Relaxed structures from a DFT study of these cases:
- an O vacancy with added N near the interface of amorphous Al2O3 on monolayer WSe2
- an O vacancy near the interface of amorphous Al2O3 on monolayer WSe2

They can include metastable forms and reference structures, such as a clean host or a free molecule. Learned potentials proposed many of the starting structures, and made any amorphous part.

A periodic cell (Al64H8NO99Se32W16, charge +1), relaxed in HSE06+D3(BJ):
220
Lattice="13.1978 0 0 0 11.4296 0 0 0 19.3007" pbc="T T T"
Se 0.725 0.694 1.633
Se 4.014 0.698 1.602
Se 7.318 0.709 1.613
Se 2.354 3.547 1.622
Se 5.669 3.544 1.623
Se 0.698 6.4 1.633
Se 4.012 6.387 1.59
Se 7.325 6.396 1.611
Se 2.355 9.26 1.599
Se 5.665 9.267 1.589
Se 8.97 9.265 1.611
Se 12.261 9.269 1.624
Se 10.616 0.714 1.668
Se 8.959 3.571 1.659
Se 12.244 3.598 1.706
Se 10.617 6.43 1.679
W 4.016 8.296 3.233
W 0.724 2.602 3.3
W 4.01 2.596 3.271
W 7.316 2.603 3.293
W 10.596 2.634 3.323
W 2.369 5.452 3.269
W 5.662 5.457 3.263
W 8.955 5.468 3.305
W 12.267 5.484 3.334
W 0.716 8.308 3.272
W 7.308 8.309 3.251
W 10.612 8.336 3.297
W 2.38 11.166 3.26
W 5.662 11.175 3.254
W 8.933 11.155 3.274
W 12.295 11.159 3.286
Se 0.751 0.689 4.921
Se 4.022 0.689 4.918
Se 7.295 0.689 4.928
Se 10.601 0.672 4.889
Se 2.378 3.558 4.94
Se 5.651 3.557 4.928
Se 0.744 6.413 4.944
Se 4.018 6.407 4.908
Se 7.289 6.424 4.926
Se 2.391 9.248 4.895
Se 5.642 9.259 4.886
Se 8.93 9.252 4.921
Se 12.281 9.265 4.938
Se 8.938 3.571 4.97
Se 12.276 3.561 4.972
Se 10.602 6.442 4.962
H 1.622 11.01 7.067
H 9.439 6.269 7.329
H 1.212 8.415 7.319
Al 10.606 0.568 7.399
O 12.345 0.529 7.668
O 1.417 10.457 7.827
O 9.552 10.616 7.821
H 7.203 8.161 7.932
O 6.872 9.086 7.876
O 1.274 2.315 7.955
O 9.357 5.571 7.977
O 1.155 7.7 7.965
N 10.083 2.121 8.083
O 4.09 7.473 8.088
O 6.639 0.313 8.217
O 6.756 6.225 8.205
O 4.296 1.946 8.346
O 11.256 3.056 8.303
O 7.149 3.439 8.315
O 12.038 5.888 8.345
O 11.982 9.01 8.307
Al 7.825 10.549 8.424
Al 12.851 2.098 8.476
O 4.34 4.686 8.505
Al 5.144 8.88 8.516
O 4.178 10.328 8.576
Al 5.419 3.302 8.689
Al 12.694 7.404 8.712
Al 12.921 10.543 8.668
Al 5.061 0.422 8.928
Al 10.757 4.872 8.924
Al 7.852 5.076 8.88
Al 5.222 6.293 8.938
Al 2.587 2.058 9.018
Al 8.539 2.514 9.036
Al 2.574 7.384 8.98
Al 10.493 9.687 9.123
Al 2.416 10.321 9.376
O 9.292 3.963 9.662
O 2.116 5.895 9.746
O 11.482 10.973 9.81
O 5.701 8 9.892
O 9.851 8.319 9.939
O 2.694 0.533 9.973
O 0.731 10.079 10.047
Al 3.402 4.69 10.084
O 8.393 10.414 10.101
O 13.052 1.803 10.22
O 2.841 8.688 10.173
O 7.872 1.666 10.407
O 2.442 3.214 10.386
O 5.453 3.289 10.47
O 13.096 7.422 10.478
O 4.74 5.802 10.635
O 5.134 0.643 10.671
O 7.517 5.147 10.701
O 10.652 5.615 10.701
Al 0.889 6.008 11.102
Al 11.928 0.728 11.167
Al 8.614 8.96 11.197
O 0.003 4.456 11.258
Al 10.799 7.327 11.345
Al 8.619 0.293 11.397
Al 6.285 1.846 11.361
Al 9.179 4.637 11.355
Al 13.14 9.31 11.432
Al 0.857 2.788 11.527
Al 3.538 0.665 11.621
Al 5.925 4.731 11.563
Al 5.735 7.772 11.575
O 10.238 0.985 11.682
O 11.474 8.902 11.883
O 9.126 7.45 12.008
Al 2.958 8.695 11.966
O 6.942 8.968 12.023
O 10.382 3.558 12.185
Al 11.709 4.743 12.219
O 3.578 10.393 12.346
O 12.676 10.902 12.268
O 7.127 0.533 12.438
O 2.008 6.181 12.392
O 1.831 1.068 12.487
O 1.288 8.858 12.539
O 9.098 10.129 12.499
O 12.541 1.903 12.646
O 6.622 3.277 12.595
O 6.393 6.423 12.613
O 4.337 7.832 12.636
O 11.7 6.487 12.716
O 4.244 1.913 12.77
O 1.763 3.49 13.05
O 4.536 4.76 13.002
O 8.684 5.158 13.141
Al 10.581 1.984 13.234
Al 8.054 6.793 13.152
Al 10.809 10.018 13.174
Al 0.311 0.558 13.484
Al 7.348 9.664 13.638
Al 2.6 5.122 13.672
Al 2.721 1.99 13.849
O 8.733 2.246 13.796
Al 4.977 6.458 13.782
Al 5.178 3.184 13.853
Al 7.91 3.781 13.862
O 12.199 4.295 13.857
O 10.818 0.118 14.07
Al 7.498 1.044 14.062
Al 3.931 10.41 14.081
Al 11.802 7.106 14.337
Al 1.172 9.007 14.28
Al 0.472 3.575 14.377
O 7.882 8.063 14.353
O 10.947 8.707 14.453
O 5.577 10 14.554
O 0.493 10.581 14.701
O 7.913 10.929 14.746
O 3.308 0.479 14.815
O 0.932 1.885 14.837
O 6.53 4.315 14.823
O 3.545 6.201 14.789
O 2.877 9.136 14.806
O 6.125 1.814 14.865
O 3.65 3.219 14.911
O 10.984 2.351 14.998
O 1.393 4.943 15.015
O 0.211 7.69 14.955
Al 11.214 4.089 15.356
O 5.832 6.962 15.413
O 11.108 5.976 15.514
Al 10.643 0.685 15.746
O 9.423 4.213 15.938
Al 7.555 7.659 16.09
Al 10.56 8.963 16.189
O 12.821 3.632 16.256
Al 4.383 6.451 16.302
Al 5.765 10.196 16.342
O 8.969 1.23 16.412
O 12.252 0.543 16.541
Al 6.612 4.723 16.517
O 9.912 10.504 16.54
Al 0.207 10.606 16.525
Al 8.232 10.964 16.505
Al 3.214 0.557 16.585
Al 6.082 1.8 16.64
Al 0.282 1.874 16.642
O 9.391 7.728 16.562
Al 3.038 8.998 16.619
Al 3.626 3.512 16.666
Al 0.905 4.854 16.699
Al 9.644 5.954 16.684
Al 0.203 7.846 16.776
O 7.165 9.258 16.771
O 7.75 6.001 16.855
O 12.163 9.1 16.924
O 4.075 10.424 16.905
O 6.591 0.19 17.035
Al 8.971 2.85 17.006
O 4.845 4.823 16.953
O 1.359 9.212 16.984
O 1.52 0.538 17.051
O 4.335 1.901 17.105
O 7.15 3.13 17.212
O 2.055 3.686 17.334
O 3.743 7.635 17.308
O 0.403 6.307 17.462
O 10.233 2.876 18.219
O 10.46 5.498 18.174
H 11.361 5.824 18.233
O 12.818 2.166 18.4
H 11.829 2.364 18.362
H 10.414 3.831 18.393
H 0.025 2.868 18.919

A periodic cell (Al64H8NO99Se32W16, net moment 1 μB), relaxed in HSE06+D3(BJ):
220
Lattice="13.1978 0 0 0 11.4296 0 0 0 19.3007" pbc="T T T"
Se 3.793 0.768 1.631
Se 7.093 0.779 1.639
Se 2.137 3.618 1.641
Se 5.448 3.615 1.647
Se 0.48 6.476 1.643
Se 3.791 6.464 1.613
Se 7.098 6.468 1.627
Se 2.14 9.335 1.626
Se 5.438 9.343 1.615
Se 8.745 9.343 1.62
Se 12.044 9.342 1.63
Se 0.511 0.757 1.655
Se 10.397 0.784 1.681
Se 8.739 3.637 1.67
Se 12.027 3.659 1.698
Se 10.387 6.498 1.676
W 0.497 2.674 3.31
W 3.789 2.667 3.295
W 7.096 2.673 3.314
W 10.386 2.707 3.33
W 2.145 5.527 3.284
W 5.439 5.53 3.285
W 8.733 5.54 3.316
W 12.042 5.551 3.33
W 0.492 8.382 3.285
W 3.795 8.369 3.264
W 7.086 8.383 3.266
W 10.392 8.407 3.296
W 2.158 11.239 3.292
W 5.44 11.245 3.284
W 8.717 11.23 3.292
W 12.075 11.227 3.298
Se 10.394 0.75 4.907
Se 0.52 0.764 4.938
Se 3.799 0.763 4.948
Se 3.79 6.477 4.934
Se 7.072 6.499 4.942
Se 2.161 9.319 4.923
Se 5.431 9.328 4.918
Se 8.717 9.319 4.92
Se 7.078 0.76 4.955
Se 2.149 3.631 4.955
Se 5.433 3.63 4.95
Se 8.726 3.642 4.982
Se 12.055 3.642 4.979
Se 0.511 6.484 4.954
Se 10.384 6.515 4.963
Se 12.054 9.331 4.95
H 1.461 8.355 7.203
H 1.53 0.066 7.361
Al 10.466 0.365 7.398
H 9.578 6.3 7.517
O 12.174 0.63 7.712
O 7.191 8.958 7.683
O 9.776 10.18 7.713
H 7.501 8.04 7.761
O 1.351 10.679 7.847
O 1.373 2.099 7.904
N 8.843 1.002 7.966
O 9.508 5.466 7.98
O 1.386 7.801 7.99
O 4.306 7.568 8.051
O 6.943 6.143 8.174
O 7.112 3.37 8.306
O 11.767 3.386 8.319
O 12.089 6.131 8.293
O 12.162 9.055 8.346
Al 8.013 10.583 8.308
O 4.353 1.904 8.379
Al 5.486 9.174 8.437
O 6.292 10.978 8.412
Al 12.922 2.173 8.462
O 4.445 4.745 8.484
O 3.999 10.228 8.538
Al 5.41 3.307 8.702
Al 12.917 7.509 8.717
Al 12.924 10.658 8.708
Al 11.027 4.858 8.828
Al 7.99 4.953 8.833
Al 5.416 6.414 8.859
Al 4.85 0.293 9.038
Al 2.634 2.031 9.039
Al 2.825 7.423 8.975
Al 8.354 2.359 9.081
Al 10.618 9.553 9.129
Al 2.378 10.275 9.361
O 9.373 3.695 9.546
O 2.311 5.923 9.748
O 5.908 8.116 9.803
O 11.47 10.963 9.828
O 9.903 8.216 9.918
O 2.777 0.497 9.983
Al 3.591 4.697 10.093
O 0.742 10.11 10.087
O 8.52 10.416 10.052
O 13.158 1.738 10.221
O 2.871 8.67 10.236
O 2.49 3.242 10.344
O 7.739 1.626 10.513
O 5.352 3.351 10.501
O 0.088 7.438 10.485
O 10.715 5.512 10.643
O 4.947 5.924 10.593
O 5.115 0.598 10.738
O 7.646 5.002 10.656
Al 1.044 6.004 11.059
Al 8.642 8.924 11.131
Al 11.964 0.703 11.163
O 0.104 4.471 11.243
Al 9.294 4.463 11.238
Al 10.795 7.258 11.295
Al 8.614 0.243 11.4
Al 0.003 9.227 11.423
Al 6.192 1.793 11.477
Al 0.92 2.804 11.474
Al 6.036 4.742 11.541
Al 5.791 7.71 11.468
Al 3.542 0.596 11.668
O 10.248 0.955 11.669
O 11.516 8.837 11.82
O 9.156 7.418 11.974
Al 3.014 8.652 11.995
O 6.992 8.919 12
O 10.48 3.49 12.165
Al 11.78 4.718 12.177
O 12.659 10.839 12.306
O 2.104 6.183 12.397
O 3.622 10.351 12.398
O 7.129 0.435 12.505
O 1.899 1.006 12.521
O 9.136 10.082 12.481
O 12.591 1.855 12.638
O 6.644 3.255 12.591
O 6.478 6.369 12.582
O 4.433 7.807 12.611
O 1.341 8.848 12.568
O 11.717 6.453 12.678
O 4.326 1.885 12.777
O 1.835 3.454 13.025
O 4.579 4.758 12.976
O 8.766 5.098 13.104
Al 8.132 6.737 13.131
Al 10.893 10.01 13.108
Al 10.623 1.933 13.226
Al 0.358 0.522 13.475
Al 7.456 9.646 13.58
Al 2.69 5.105 13.656
O 8.773 2.211 13.782
Al 7.958 3.751 13.818
O 12.27 4.277 13.825
Al 5.053 6.464 13.751
Al 2.779 1.964 13.861
Al 5.234 3.195 13.861
O 10.836 0.097 14.062
Al 7.552 1 14.094
Al 3.994 10.383 14.114
Al 0.542 3.558 14.346
Al 11.854 7.092 14.291
O 7.957 8.028 14.327
Al 1.227 8.997 14.295
O 11.024 8.706 14.415
O 5.63 9.976 14.587
O 0.553 10.573 14.717
O 3.375 0.466 14.838
O 0.995 1.875 14.834
O 6.596 4.3 14.806
O 3.624 6.192 14.776
O 2.93 9.113 14.833
O 7.981 10.883 14.764
O 6.185 1.803 14.88
O 3.711 3.211 14.909
O 0.262 7.671 14.945
O 11.038 2.333 14.984
O 1.469 4.921 14.989
Al 11.276 4.075 15.321
O 5.91 6.944 15.399
O 11.172 5.962 15.478
Al 10.695 0.668 15.737
O 9.51 4.197 15.956
Al 7.63 7.647 16.063
Al 10.627 8.958 16.148
O 12.883 3.626 16.232
Al 4.461 6.443 16.285
O 9.028 1.215 16.419
Al 5.829 10.17 16.355
O 12.306 0.539 16.543
Al 6.687 4.715 16.499
O 9.469 7.717 16.535
O 9.981 10.49 16.546
Al 0.262 10.597 16.533
Al 8.296 10.933 16.515
Al 3.275 0.543 16.604
Al 0.335 1.871 16.629
Al 3.096 8.981 16.639
Al 6.146 1.783 16.651
Al 3.694 3.506 16.664
Al 0.97 4.845 16.67
Al 9.726 5.944 16.669
O 7.829 5.989 16.84
Al 0.253 7.831 16.76
O 7.233 9.231 16.786
O 4.918 4.813 16.941
O 12.221 9.093 16.907
O 4.133 10.41 16.933
O 6.655 0.171 17.047
Al 9.035 2.84 17.012
O 1.413 9.194 16.997
O 1.574 0.535 17.062
O 4.396 1.893 17.116
O 7.213 3.122 17.209
O 2.122 3.691 17.326
O 3.818 7.616 17.307
O 0.464 6.291 17.443
O 10.556 5.512 18.163
H 11.466 5.818 18.204
O 10.263 2.883 18.26
O 12.872 2.207 18.392
H 11.884 2.403 18.367
H 10.452 3.839 18.412
H 0.096 2.906 18.901

A periodic cell (Al64H8NO99Se32W16, net moment 1 μB), relaxed in HSE06+D3(BJ):
220
Lattice="13.1978 0 0 0 11.4296 0 0 0 19.3007" pbc="T T T"
Se 3.849 0.764 1.649
Se 3.847 6.457 1.629
Se 7.156 6.463 1.648
Se 2.191 9.328 1.638
Se 5.497 9.339 1.63
Se 8.803 9.344 1.649
Se 0.551 0.754 1.677
Se 7.155 0.773 1.666
Se 10.449 0.778 1.695
Se 2.19 3.611 1.657
Se 5.504 3.609 1.665
Se 8.794 3.626 1.698
Se 12.077 3.645 1.724
Se 0.529 6.468 1.659
Se 10.441 6.492 1.697
Se 12.091 9.346 1.659
W 0.555 2.668 3.332
W 3.843 2.664 3.313
W 7.147 2.667 3.337
W 2.198 5.521 3.298
W 5.494 5.524 3.302
W 8.789 5.532 3.337
W 12.094 5.542 3.348
W 0.545 8.376 3.301
W 3.851 8.364 3.275
W 7.141 8.38 3.286
W 10.445 8.4 3.321
W 2.21 11.232 3.302
W 5.496 11.238 3.302
W 8.789 11.236 3.323
W 12.108 11.237 3.332
W 10.437 2.678 3.358
Se 3.844 6.472 4.945
Se 2.217 9.31 4.928
Se 5.482 9.322 4.935
Se 8.772 9.318 4.944
Se 0.576 0.757 4.958
Se 3.85 0.756 4.961
Se 7.135 0.752 4.976
Se 10.44 0.75 4.984
Se 2.205 3.63 4.974
Se 5.484 3.626 4.97
Se 8.782 3.629 5.002
Se 12.107 3.63 4.998
Se 0.562 6.476 4.966
Se 7.127 6.494 4.959
Se 10.44 6.506 4.982
Se 12.108 9.33 4.97
H 1.746 11.065 7.207
H 1.45 8.371 7.291
H 9.607 6.227 7.435
O 12.338 0.582 7.683
O 7.212 8.927 7.702
O 9.796 10.116 7.739
H 7.521 8.008 7.779
Al 10.607 0.296 7.918
O 1.422 2.176 7.9
O 1.384 7.661 7.944
O 1.459 10.458 7.894
O 9.516 5.429 7.956
N 8.915 0.972 8.11
O 4.317 7.552 8.062
O 6.95 6.147 8.164
O 7.126 3.373 8.304
O 12.106 6.022 8.339
Al 8.039 10.554 8.301
O 4.376 1.877 8.374
Al 12.986 2.156 8.445
O 11.721 3.273 8.354
O 12.205 8.979 8.394
O 6.309 10.966 8.367
O 4.466 4.735 8.455
Al 5.52 9.149 8.459
Al 5.423 3.293 8.669
Al 12.942 7.407 8.715
O 4.043 10.17 8.688
Al 13.006 10.596 8.659
Al 10.995 4.771 8.837
Al 7.993 4.964 8.821
Al 5.43 6.406 8.867
Al 2.824 7.332 8.943
Al 4.889 0.274 9.046
Al 2.658 1.996 9.036
Al 8.354 2.376 9.1
Al 10.631 9.412 9.103
Al 2.43 10.193 9.512
O 9.376 3.715 9.559
O 11.356 11.03 9.642
O 2.314 5.825 9.734
O 5.939 8.088 9.821
O 9.819 8.158 9.905
O 2.76 0.478 9.988
Al 3.639 4.62 10.073
O 0.718 10.116 10.114
O 8.452 10.418 10.07
O 13.173 1.712 10.214
O 2.798 8.502 10.283
O 2.515 3.196 10.362
O 7.725 1.668 10.537
O 5.321 3.393 10.482
O 0.11 7.392 10.482
O 7.634 5.017 10.646
O 4.91 5.928 10.59
O 5.12 0.648 10.726
O 10.697 5.511 10.662
Al 1.026 5.931 10.994
Al 11.946 0.731 11.136
Al 8.588 8.939 11.14
O 0.109 4.438 11.257
Al 9.267 4.476 11.255
Al 10.745 7.254 11.296
Al 8.575 0.249 11.4
Al 13.181 9.21 11.428
Al 6.176 1.825 11.491
Al 0.968 2.744 11.483
Al 6.029 4.777 11.53
Al 5.741 7.759 11.493
O 10.23 0.952 11.628
Al 3.544 0.608 11.663
O 11.467 8.869 11.714
O 9.135 7.454 12.008
Al 2.778 8.04 12.017
O 6.944 8.95 12.023
O 10.459 3.498 12.163
Al 11.762 4.728 12.162
O 2.139 6.307 12.338
O 12.614 10.846 12.27
O 3.58 10.428 12.367
O 7.096 0.463 12.511
O 1.835 1.121 12.47
O 9.105 10.107 12.473
O 12.534 1.858 12.623
O 6.617 3.299 12.587
O 6.46 6.388 12.58
O 1.274 8.812 12.591
O 11.719 6.483 12.662
O 4.4 7.786 12.656
O 4.304 1.937 12.768
O 1.837 3.537 13.021
O 4.541 4.791 12.978
O 8.746 5.119 13.099
Al 8.106 6.759 13.147
Al 10.855 10.041 13.069
Al 10.603 1.943 13.208
Al 0.315 0.557 13.454
Al 7.367 9.67 13.608
Al 2.709 5.115 13.667
O 8.747 2.234 13.762
Al 7.939 3.777 13.831
O 12.25 4.301 13.809
Al 5.071 6.463 13.786
Al 2.762 1.993 13.853
Al 5.209 3.222 13.854
O 10.805 0.124 14.04
Al 3.949 10.374 14.035
Al 7.529 1.028 14.094
Al 0.53 3.615 14.341
Al 11.843 7.117 14.28
O 7.907 8.05 14.336
Al 1.199 9.05 14.307
O 11.011 8.735 14.37
O 5.593 9.984 14.571
O 0.518 10.625 14.695
O 3.345 0.483 14.807
O 0.976 1.925 14.807
O 6.566 4.353 14.797
O 3.61 6.217 14.78
O 2.896 9.133 14.837
O 7.941 10.908 14.764
O 6.167 1.85 14.873
O 3.681 3.257 14.902
O 0.237 7.71 14.949
O 11.009 2.36 14.967
O 1.435 5.002 14.963
Al 11.248 4.1 15.3
O 5.885 6.961 15.43
O 11.144 5.986 15.454
Al 10.664 0.7 15.719
O 9.473 4.225 15.926
Al 7.609 7.679 16.077
Al 10.603 8.996 16.109
O 12.865 3.669 16.206
Al 4.423 6.474 16.305
Al 5.794 10.203 16.339
O 8.993 1.248 16.4
O 12.278 0.585 16.521
Al 6.659 4.758 16.497
O 9.454 7.75 16.509
O 9.952 10.523 16.518
Al 0.232 10.646 16.522
Al 8.264 10.964 16.511
Al 3.249 0.568 16.571
Al 6.118 1.819 16.645
Al 0.313 1.915 16.613
Al 3.064 9.021 16.637
Al 3.669 3.537 16.664
Al 0.941 4.899 16.655
Al 9.705 5.974 16.653
O 7.815 6.02 16.842
Al 0.222 7.879 16.762
O 7.202 9.266 16.783
O 4.89 4.843 16.946
O 12.189 9.142 16.88
O 4.106 10.443 16.928
O 6.622 0.204 17.032
O 1.548 0.577 17.033
Al 9.007 2.872 16.999
O 1.378 9.246 16.989
O 4.366 1.923 17.096
O 7.185 3.16 17.196
O 2.091 3.739 17.299
O 3.765 7.647 17.312
O 0.427 6.336 17.437
O 10.531 5.536 18.141
O 10.245 2.91 18.232
H 11.435 5.853 18.205
O 12.854 2.235 18.374
H 11.866 2.426 18.358
H 10.432 3.864 18.398
H 0.075 2.909 18.918

A periodic cell (Al64H8NO99Se32W16, charge -1), relaxed in HSE06+D3(BJ):
220
Lattice="13.1978 0 0 0 11.4296 0 0 0 19.3007" pbc="T T T"
Se 0.533 0.75 1.647
Se 3.812 0.76 1.621
Se 7.119 0.77 1.628
Se 2.159 3.609 1.637
Se 5.471 3.605 1.642
Se 0.501 6.463 1.641
Se 3.813 6.452 1.61
Se 7.122 6.456 1.624
Se 2.161 9.324 1.619
Se 5.463 9.328 1.605
Se 8.769 9.334 1.616
Se 12.064 9.327 1.623
Se 10.417 0.772 1.664
Se 8.76 3.624 1.668
Se 12.047 3.649 1.698
Se 10.41 6.486 1.675
W 0.52 2.663 3.305
W 3.811 2.657 3.288
W 7.117 2.658 3.309
W 10.406 2.684 3.324
W 2.168 5.516 3.282
W 5.462 5.52 3.281
W 8.757 5.526 3.312
W 12.063 5.54 3.328
W 0.514 8.372 3.28
W 3.817 8.359 3.256
W 7.111 8.373 3.26
W 10.414 8.396 3.292
W 2.179 11.228 3.283
W 5.464 11.235 3.267
W 8.745 11.225 3.288
W 12.09 11.22 3.284
Se 3.824 0.75 4.937
Se 7.097 0.744 4.947
Se 10.424 0.734 4.909
Se 0.535 0.75 4.93
Se 5.456 3.617 4.945
Se 3.815 6.469 4.93
Se 7.097 6.489 4.938
Se 2.183 9.31 4.916
Se 5.454 9.322 4.907
Se 8.742 9.315 4.918
Se 12.074 9.327 4.943
Se 2.171 3.619 4.952
Se 8.749 3.624 4.979
Se 12.072 3.625 4.974
Se 0.532 6.475 4.951
Se 10.405 6.504 4.961
H 1.475 8.338 7.218
H 1.537 0.063 7.362
Al 10.418 0.395 7.512
H 9.572 6.346 7.55
O 7.196 9.041 7.643
O 12.171 0.628 7.736
H 7.537 8.136 7.691
O 9.818 10.141 7.685
O 1.362 10.675 7.848
N 8.818 1.008 7.88
O 1.373 2.099 7.914
O 9.507 5.491 7.973
O 1.401 7.778 7.999
O 4.307 7.584 8.06
O 6.951 6.153 8.175
O 7.095 3.402 8.297
O 11.788 3.394 8.317
O 12.09 6.123 8.303
O 12.192 9.037 8.345
Al 8.075 10.736 8.291
O 4.347 1.926 8.386
Al 12.918 2.162 8.465
O 4.437 4.769 8.484
Al 5.544 9.238 8.458
O 6.309 11.011 8.481
O 4.016 10.252 8.552
Al 5.408 3.334 8.688
Al 12.931 7.492 8.723
Al 12.926 10.65 8.704
Al 11.014 4.849 8.815
Al 7.987 4.945 8.82
Al 5.428 6.445 8.849
Al 2.633 2.043 9.048
Al 8.378 2.317 8.954
Al 2.842 7.425 8.992
Al 4.856 0.323 9.056
Al 10.626 9.527 9.096
Al 2.39 10.287 9.363
O 9.37 3.693 9.497
O 2.329 5.928 9.781
O 5.935 8.139 9.8
O 11.479 10.927 9.84
O 9.926 8.201 9.917
O 2.774 0.51 9.996
Al 3.614 4.697 10.106
O 0.752 10.114 10.09
O 8.527 10.403 10.057
O 13.152 1.737 10.234
O 2.883 8.686 10.243
O 2.488 3.248 10.358
O 7.755 1.677 10.468
O 5.328 3.39 10.495
O 0.099 7.432 10.493
O 10.713 5.494 10.644
O 4.967 5.956 10.593
O 7.654 4.997 10.658
O 5.103 0.651 10.757
Al 1.046 5.997 11.074
Al 8.645 8.918 11.104
Al 11.956 0.688 11.156
Al 9.294 4.42 11.193
Al 8.614 0.274 11.331
O 0.098 4.466 11.255
Al 10.79 7.246 11.293
Al 6.24 1.822 11.43
Al 0.003 9.22 11.414
Al 0.917 2.802 11.479
Al 6.045 4.76 11.534
Al 5.791 7.71 11.46
Al 3.533 0.628 11.683
O 10.245 0.939 11.672
O 11.527 8.813 11.839
O 9.147 7.408 11.959
Al 3.022 8.688 11.998
O 7 8.909 12.004
O 10.467 3.471 12.155
Al 11.762 4.708 12.172
O 12.648 10.829 12.31
O 2.079 6.178 12.43
O 3.615 10.38 12.414
O 7.151 0.461 12.457
O 1.87 1.015 12.529
O 9.145 10.051 12.491
O 6.626 3.258 12.582
O 6.474 6.367 12.589
O 4.429 7.818 12.606
O 1.344 8.857 12.568
O 12.562 1.844 12.65
O 11.701 6.438 12.683
O 4.271 1.906 12.807
O 1.812 3.456 13.042
O 4.562 4.769 12.975
O 8.766 5.087 13.121
Al 8.135 6.72 13.123
Al 10.901 10.002 13.104
Al 10.616 1.921 13.224
Al 0.334 0.52 13.478
Al 7.567 9.621 13.546
Al 2.678 5.102 13.674
Al 5.039 6.472 13.745
O 8.758 2.207 13.79
Al 5.205 3.195 13.848
Al 7.941 3.745 13.812
O 12.245 4.267 13.829
Al 2.747 1.973 13.881
O 10.828 0.087 14.065
Al 7.529 0.993 14.064
Al 3.971 10.405 14.135
Al 11.84 7.087 14.29
O 7.98 8.009 14.33
Al 1.211 8.998 14.293
Al 0.521 3.565 14.355
O 11.012 8.699 14.422
O 5.579 9.992 14.633
O 0.532 10.572 14.724
O 7.962 10.88 14.746
O 0.966 1.879 14.847
O 6.577 4.291 14.803
O 3.615 6.2 14.783
O 2.905 9.126 14.845
O 3.336 0.479 14.863
O 6.165 1.794 14.864
O 3.688 3.234 14.919
O 0.247 7.672 14.948
O 11.02 2.325 14.993
O 1.447 4.926 15.003
Al 11.255 4.07 15.325
O 5.905 6.949 15.394
O 11.157 5.96 15.483
Al 10.671 0.658 15.736
O 9.496 4.194 15.966
Al 7.616 7.646 16.061
O 12.863 3.628 16.244
Al 10.611 8.951 16.15
Al 4.458 6.455 16.285
O 9.009 1.204 16.423
Al 5.796 10.167 16.376
O 12.277 0.528 16.549
Al 6.675 4.711 16.492
O 9.954 10.48 16.537
Al 0.242 10.593 16.54
Al 8.268 10.926 16.503
Al 3.248 0.553 16.628
Al 6.127 1.779 16.634
Al 0.295 1.865 16.632
O 9.456 7.713 16.551
Al 3.077 8.993 16.649
Al 3.684 3.522 16.674
Al 0.953 4.847 16.684
Al 9.711 5.94 16.673
O 7.815 5.986 16.837
Al 0.235 7.832 16.763
O 7.217 9.232 16.785
O 4.912 4.826 16.946
O 12.202 9.092 16.913
O 6.635 0.171 17.046
Al 9.018 2.83 17.009
O 1.393 9.194 17.012
O 4.1 10.424 16.974
O 1.544 0.541 17.076
O 4.381 1.904 17.117
O 7.196 3.115 17.2
O 2.12 3.717 17.348
O 3.82 7.632 17.306
O 0.443 6.295 17.451
O 10.537 5.5 18.165
H 11.442 5.816 18.221
O 10.246 2.872 18.257
O 12.833 2.194 18.393
H 11.842 2.391 18.367
H 10.434 3.828 18.412
H 0.051 2.887 18.916
